{"formula": "monoclinic InSbSe", "sg": "#6", "case": "sheet, 2L", "xc": "r2SCAN+rVV10", "calculated Eg^dir [eV]": 1.371}
{"formula": "orthorhombic Ca2Ag4Sn3Ge (calcium silver tin germanide)", "sg": "#38", "xc": "DFT (PBEsol)", "DOS near EF (about ±0.4 eV) [states/eV per atom]": 0.350, "CaAg2Ge2–CaAg2Sn2 mixing energy (I4/mmm endmembers as reference) [meV atom⁻¹]": 3.386}
{"formula": "InSiTe3", "sg": "P-31m", "case": "W substituting for In, 1 in 6", "xc": "r2SCAN meta-GGA", "net spin magnetization integrated over the cell [μB]": 3, "highest spin moment of any atom [μB]": 2.314}
{"formula": "monoclinic In4Ga4Se5Te3", "sg": "#6", "xc": "r2SCAN+D3(BJ)", "lattice parameter along the a axis [angstrom]": 6.962, "cell parameter along the b axis [angstrom]": 4.008, "lattice constant c [angstrom]": 16.86}
{"formula": "hexagonal Ni6TiSi4 (nickel titanium silicide)", "sg": "#187", "xc": "r2SCAN meta-GGA", "formation energy from the elements [eV per atom]": -0.59}
{"formula": "orthorhombic Ag3VTe4 (silver vanadium telluride)", "sg": "#31", "case": "vanadium-site Mo, substituted fraction x = 1/4", "xc": "r2SCAN+D3(BJ)-ATM", "substitution energy [eV]": 1.02}
{"formula": "CsSnSb", "sg": "P3m1", "case": "Te substituting for Sb, 1 in 9", "xc": "DFT-LDA", "remark": "doubtful", "net spin magnetization integrated over the cell [μB]": 0.213, "highest spin moment of any atom [μB]": 0.037}
{"formula": "NbCuSn", "sg": "Pnma", "xc": "r2SCAN+D3(BJ)-ATM", "DOS near EF (about ±0.4 eV) [states/eV per atom]": 0.283}
{"formula": "Sn3Se4", "sg": "C2/m", "xc": "r2SCAN+D3(BJ)-ATM", "mean atomic volume [Å³ per atom]": 27.5}
{"formula": "cubic Zn3PbSe4 (zinc lead selenide)", "sg": "#221", "xc": "DFT (PBEsol)", "remark": "doubtful: two programs disagree under PBEsol", "extinction coefficient k at 589 nm": 2.938}
{"formula": "tetragonal Al3AsSb2", "sg": "#119", "case": "neutral Sb-site vacancy, 54-atom simulation cell", "xc": "r2SCAN meta-GGA", "calculated energy of the lowest unoccupied state relative to the highest occupied state [eV]": 0.000}
{"formula": "tetragonal MgCdS2 (magnesium cadmium sulfide)", "sg": "#115", "case": "neutral S-site vacancy, 32-atom simulation cell", "xc": "HSE06 hybrid DFT", "calculated widest gap in the density of states around EF [eV]": 2.873, "calculated energy of the lowest unoccupied state relative to the highest occupied state [eV]": 2.873}
{"formula": "orthorhombic Si3CGe2", "sg": "#44", "xc": "DFT-LDA", "DOS near EF (about ±0.4 eV) [states/eV per atom]": 0.086}
{"formula": "rhombohedral RuTlF6 (ruthenium thallium fluoride)", "sg": "#166", "case": "(11-20) face, 11.5 Å thick film", "xc": "r2SCAN meta-GGA", "E_vac − E_VBM [eV]": 8.34}
{"formula": "orthorhombic zinc metasilicate", "sg": "#72", "case": "Zn-site Nb, 25% Nb doping", "xc": "HSE06 hybrid DFT", "calculated widest gap in the density of states around EF [eV]": 3.806, "calculated energy of the lowest unoccupied state relative to the highest occupied state [eV]": 0.702, "net spin magnetization integrated over the cell [μB]": 3, "highest spin moment of any atom [μB]": 2.025}
{"formula": "Sr2Ni2Sn2N", "sg": "C2/m", "case": "(010) surface, 6.2 Å film", "xc": "HSE06 hybrid DFT", "calculated bandgap [eV]": 0.00}